First-principles data

formula	space group	system	method	remark	result
niobium gallium carbide	R3̄m, rhombohedral	using the V₂GaC cell parameters	r2SCAN+SOC	-	density of states within about 0.2 eV of the Fermi level 0.350 states/eV per atom; mean Fermi velocity 6.234 10⁵ m/s
La₂AlSi	Amm2, orthorhombic	-	optB88-vdW	-	density of states within about 0.2 eV of the Fermi level 0.778 states/eV per atom; shear modulus (Hill average) 35.14 GPa; Young's modulus (Hill average) 87.15 GPa; Poisson's ratio (Hill average) 0.240; longitudinal speed of sound in a polycrystal 4.538 km/s; transverse speed of sound in a polycrystal 2.655 km/s
AgCu	P4/mmm, tetragonal	-	BEEF-vdW	-	density of states within about 0.2 eV of the Fermi level 0.295 states/eV per atom
Ti₈Pb	I4/mmm, tetragonal	-	PBEsol	doubtful: the average over energy may be far from the value at the Fermi level itself, and can even change the other way	density of states within about 0.2 eV of the Fermi level 1.278 states/eV per atom